Calculated properties

r2SCAN+rVV10 predicts that Y4ZnTe3 (#221) has a spectral bandwidth of optical hyperbolicity of 0.00 eV, a chroma C* of 3, a L* of 60.1, a CIELAB a* of 1, a b* of 2 and a minimum plasma energy over polarizations of 2.76 eV.